## bare (110) face of molybdenum, MoO2Cl2 adsorbed on a full inhibitor layer of 3-hexyne (bound by hexyne → C6H9* + ½ H2; 3.3 per nm²), 1.54 nm² surface unit cell
r2SCAN+rVV10 results
remark: the adsorbed precursor is ionized, so this holds only at about one per cell
shortest O–H distance between the molecule and an inhibitor (O in the molecule, H in the inhibitor): 2.40 Å
height of the precursor Mo atom above the topmost heavy atom of the undisturbed layer: 2.0 Å
Q_Bader(adsorbate): -0.43 e

## bare (0001) face of ruthenium, MoO2Cl2 adsorbed on a full inhibitor layer of acetylacetone (enol) (bound by Hacac → C5H7O2* + ½ H2; 2.5 per nm²), 1.57 nm² surface unit cell
r2SCAN+rVV10 results
shortest O–H distance between the molecule and an inhibitor (O in the molecule, H in the inhibitor): 2.08 Å
shortest Mo–O distance between the molecule and an inhibitor (Mo in the molecule, O in the inhibitor): 2.26 Å
d(O_ads–Ru_surf), shortest: 2.04 Å
height of the precursor Mo atom above the topmost heavy atom of the undisturbed layer: -2.1 Å
Q_Bader(adsorbate): -0.69 e